Computed values

* alpha-Al2O3 [R-3c], C at the O position complexed with C at the O position, charge -1, spin 1/2, about C1 symmetry, nucleus: O with 4 Al at 1.83 to 2.10 Å, 3.56 Å from the atom with the most spin: r²SCAN on HSE06 geometries (remark: the sign means little, as η is near 1) ¹⁷O NQCC -1.86 MHz
* Rh [Fm-3m], Sc migration by the vacancy mechanism, on Rh's site, paired with a vacancy of Rh: DFT (r2SCAN) scandium Bader net charge in the minimum-energy state 1.59 e, local magnetic moment on Sc in the most stable configuration 0 μB, relaxation volume Ω_rel of the lowest-energy state -0.5 Å3, closest Sc-Rh contact in the lowest-energy structure 2.65 Å
* α-cristobalite SiO2(101) with 4.9 NH2 per nm², etch step (*O)3Si(NH2) + HF(g) → (*O)3SiF + NH3(g) (HF replacing NH2, with a neighbouring group of the surface as the proton's relay), 1.63 nm² surface cell: HSE06-D3(BJ)//r²SCAN+rVV10 (remark: r2SCAN+rVV10 missed its lab check on barriers; the surface is metastable, as it has a lower form) activation barrier relative to the adsorbed reactants 1.30 eV, barrier height relative to the separated reactants 0.64 eV, reverse barrier height measured from the adsorbed product state 1.69 eV
* fluorinated (111) surface of cubic bixbyite In2O3 with 3.4 bridging F atoms per nm², C atom (in C3H9Si; bonded to 3 H and Si; one of 3 alike) of reacted SiMe3Cl (split into C3H9FSi (with F from the slab, with no bond to the surface) and Cl (on In)), surface coverage 0.56 nm⁻²: PBEsol ΔSCF on r²SCAN+rVV10 geometries (remark: its lab check passed, but had no case like this; other products may be lower) C 1s binding energy (referenced to the vacuum level of the adsorbate-free surface, calibrated to one measured line) 289.82 eV
* a-InGaZnO (In:Ga:Zn = 1:4:1), O atom (bonded to 2 Ga and 2 Zn at 1.93 to 2.15 Å), quenched structure 5, no defects: r²SCAN with semicore states (remark: such values missed their lab check; a learned potential made the glass) ¹⁷O quadrupole coupling constant (C_Q) -2.02 MHz
* 2H-MoS2 [P63/mmc], P at the S position complexed with O at the S position, 2H polytype, at the measured lattice, charge -1, C3v symmetry, local vibrational mode: the 3rd highest of 3, mostly of atoms other than the defect's O and P, in a phonon gap: RPBE (remark: its lab check passed, but had no case like this) harmonic frequency ω 242 cm⁻¹
* clean (-111) facet of m-HfO2, band of the symmetric Hf-F stretch of F bonded to two Hf (mixed with the Hf-F stretch of F bonded to Hf and Mo; one mode per cell) at the reacting site after the step MoF6 → MoF5* + F*, cell area 1.3 nm²: DFT-PBEsol (remark: other bonds also changed, which the equation doesn't show; the product may have lower forms) mean bond length ⟨r⟩ of the stretching bonds 2.122 Å
* a-GaZnO (Ga:Zn = 5:1), H atom (of a hydroxyl; nearest O at 0.967 and 2.42 Å; its O has Ga at 2.01 Å (which has 5 O), Ga at 2.11 Å (5 O), Zn at 2.19 Å (4 O)) at interstitial H (charge -1; as a hydroxyl; nearest metals Ga at 2.5 Å, Zn at 2.6 Å, Ga at 2.7 Å, Zn at 2.8 Å and Ga at 3.0 Å): LAK on r²SCAN geometries (remark: such values missed their lab check, which had only other elements; a learned potential made the glass; metals trap two of the electrons) ²H C_Q 0.296 MHz, electric field gradient asymmetry parameter 0.01
* Mo [Im-3m], ordered substitutional alloy with Nb occupying 1/16 of the Mo sites, charge-neutral Mo15Nb cell with Pm-3m symmetry, uniaxial tensile loading along [100], all other stress components relaxed to zero: DFT (r2SCAN) transverse strain perpendicular to the loading direction and to [010] at 15% tensile strain -4.1 %, transverse strain perpendicular to the loading direction and to [010] at 17.5% tensile strain -5.0 %
* CuAu-type In0.5Ga0.5As, H interstitial complexed with S at the As position, alloy with ordered site occupancies, energetically preferred defect structure taken separately for each charge: hybrid DFT (HSE06) (remark: the pair may not be bound; not checked against measurements) relaxation volume ΔV_rel of the +2 charge state, Fermi energy at the valence band edge 15.2 Å3, defect relaxation volume in charge state +2 at EF = E_CBM 48.3 Å3, linear strain dependence of the formation energy under in-plane biaxial tension on (001), defect charge +2, Fermi level pinned at the valence band edge -149 meV/%, min. dE_f/dε over orientations (uniaxial stress ∥ [100], tetragonal cell, tensile ε > 0, q = +2, EF = E_VBM) -98 meV/%, max ∂E_form/∂ε for uniaxial stress along tetragonal [100], tension positive, maximum taken over orientations, charge state q = +2, εF = VBM -47 meV/%
* Ti segregated at the Σ9 (114)[1-10] symmetric tilt grain boundary in bcc W, 1 solute atom per 0.85 nm²: DFT (r2SCAN) (remark: only its sign was checked against measurements) change in ideal work of separation per segregant atom, Rice-Wang thermodynamic model, segregant remaining at its as-fractured site (negative if embrittling) -0.05 eV, segregation-induced change in ideal work of fracture per unit area, solute staying at its as-cleaved site -0.01 J/m2
* atomic iodine adsorbed on the Si-terminated (10-12) surface of NbSi2 with 3.9 preadsorbed N(CH3)2 per nm², surface cell area 1.53 nm²: rev-vdW-DF2 sum of net atomic Bader charges over the adsorbate -0.41 e, adsorbate-induced work function change 0.08 eV, highest-frequency harmonic mode of the adsorbate 105 cm⁻¹
* gaseous CoH(iPr-amd)⁺, cation of: (N,N'-diisopropylacetamidinato)hydridocobalt: ωB97M-V//ωB97X-D3(BJ) (remark: a ground state's spin is unsure) ground state multiplicity M 5
* a-GaZnO (Ga:Zn = 2:1), O atom (bonded to 2 Ga and 1 Zn; 3.82 Å from the defect) at an O vacancy holding two H (charge +2; as one H on metal and a hydroxyl; the missing O was bonded to 2 Ga and 1 Zn; nearest metals Ga at 1.7 Å, Zn at 2.0 Å, Ga at 2.5 Å, Zn at 2.9 Å and Ga at 3.1 Å): DFT (r2SCAN) (remark: not checked against measurements; a learned potential made the glass; includes a lasting rearrangement of the glass; without the cell's charged background, about 0.2 eV higher per unit of positive charge; with the core hole its sign may differ) initial-state O 1s core-level binding energy shift relative to the O average in the defect-free film 0.24 eV, defect-induced initial-state shift in the O 1s binding energy of the same atom 0.00 eV
* amorphous In-Ga-Zn oxide (In:Ga:Zn = 1:2:1), O atom (of a hydroxyl; neighbours Ga at 1.95 Å (which has 5 O), Zn at 1.97 Å (4 O); H at 0.990 Å; 0.99 Å from the defect) at interstitial H (charge +1; as a hydroxyl; nearest metals Zn at 2.2 Å, Zn at 2.6 Å, Ga at 2.7 Å, Ga at 2.8 Å and In at 2.9 Å): r²SCAN with half a core hole (remark: such values missed their lab check; a learned potential made the glass) chemical shift of the O K absorption edge onset vs. the same atom with the defect absent 1.42 eV, O K-edge absorption centroid shift relative to the same atom without the defect 1.25 eV
* Si(100)-(2×1):F with one F on each dimer atom, etch step (*Si)SiF3 + Cl(g) → *Si• + SiClF3(g) (Cl• breaking the last Si-Si back bond; once the site has reacted with 2 F2), 1.18 nm² surface cell: rev-vdW-DF2//r²SCAN+rVV10 (remark: not checked against measurements; its electronic state is in doubt; without the halogen atom's spin-orbit coupling) final-state energy before desorption, relative to the separated reactants -2.79 eV